Simulation summary

monoclinic Hg<sub>8</sub>Cu<sub>16</sub>BiSi<sub>7</sub>Te<sub>31</sub>I [No. 8], (11-1) facet
functional: DFT-r2SCAN
surface formation energy: 0.29 J/m2

tetragonal PtRb<sub>2</sub>H<sub>4</sub> [No. 136], (100) facet
functional: DFT-r2SCAN
surface formation energy: 0.22 J/m2

monoclinic Zr<sub>5</sub>Sc<sub>3</sub>Li<sub>2</sub>N<sub>9</sub> [No. 6], (100) facet
functional: DFT-r2SCAN
surface formation energy: 1.31 J/m2

tetragonal ordered Mg<sub>0.5</sub>Cd<sub>0.5</sub>Te [No. 115], (100) facet
functional: DFT-r2SCAN
surface formation energy: 0.33 J/m2

TaNbB2 [Amm2], (100) surface
functional: DFT-r2SCAN
surface formation energy: 3.48 J/m2

orthorhombic BaSi<sub>2</sub>O<sub>5</sub> (barium disilicate) [No. 64], (112) facet
functional: DFT-r2SCAN
surface formation energy: 0.46 J/m2

monoclinic MgS (magnesium sulfide) [No. 8], (100) facet
functional: DFT-r2SCAN
surface formation energy: 0.49 J/m2

trigonal Au<sub>4</sub>Ti<sub>3</sub>N<sub>2</sub> [No. 164], (0001) facet
functional: DFT-PBEsol
surface formation energy: 0.98 J/m2